DFT results

Calculations on cyclo[C(CH<sub>2</sub>CH<sub>3</sub>)CH<sub>2</sub>CH<sub>2</sub>CH<sub>2</sub>CH](ads) on Ir(100) with rev-vdW-DF2 yield a change in zero-point energy upon adsorption of -0.09 eV, a total net Bader charge summed over the adsorbate atoms of -0.01 e, a change in work function due to adsorption of one adsorbate per 1.19 nm² of -1.04 eV and an ω<sub>max</sub> of the adsorbate (harmonic) of 3014 cm-1. With rev-vdW-DF2, we obtain for the CH<sub>2</sub>CHCHCH<sub>2</sub> adsorbate on the Hf/N-terminated HfN(100) facet a change in zero-point energy upon adsorption of -0.02 eV, a total net Bader charge summed over the adsorbate atoms of -1.19 e, a change in work function due to adsorption of one adsorbate per 1.03 nm² of 0.51 eV and an ω<sub>max</sub> of the adsorbate (harmonic) of 3000 cm-1. With rev-vdW-DF2, we obtain for c-[CH(SiH<sub>3</sub>)CHCHCHCH] adsorbed on Mo<sub>5</sub>Si<sub>3</sub>(110) with Si termination (remark: some starts fell apart, so it may be short-lived) a change in zero-point energy upon adsorption of -0.03 eV, a total net Bader charge summed over the adsorbate atoms of -1.50 e, a change in work function due to adsorption of one adsorbate per 1.01 nm² of -0.66 eV and an ω<sub>max</sub> of the adsorbate (harmonic) of 3096 cm-1. Calculations on atomic F adsorbed on Al/Cu-terminated θ-CuAl2(101) with rev-vdW-DF2 yield a change in zero-point energy upon adsorption of 0.04 eV, a total net Bader charge summed over the adsorbate atoms of -0.89 e, a change in work function due to adsorption of one adsorbate per 1.41 nm² of 0.20 eV and an ω<sub>max</sub> of the adsorbate (harmonic) of 554 cm-1. Calculations on Al(CH<sub>3</sub>)F<sub>2</sub> on Rh(100) with rev-vdW-DF2 (remark: some starts fell apart, so it may be short-lived) yield a change in zero-point energy upon adsorption of 0 eV, a total net Bader charge summed over the adsorbate atoms of 0.00 e, a change in work function due to adsorption of one adsorbate per 1.16 nm² of 0.12 eV and an ω<sub>max</sub> of the adsorbate (harmonic) of 3027 cm-1. With rev-vdW-DF2, we obtain for AlF adsorbed on Al-terminated D023-ZrAl3(110) a change in zero-point energy upon adsorption of 0.04 eV, a total net Bader charge summed over the adsorbate atoms of -0.11 e, a change in work function due to adsorption of one adsorbate per 1.47 nm² of 0.37 eV and an ω<sub>max</sub> of the adsorbate (harmonic) of 770 cm-1.